Simulation summary

CsCuC2 (cesium copper carbide) (P42/mmc, No. 131) by RS-DDH -> computed band gap 3.92 eV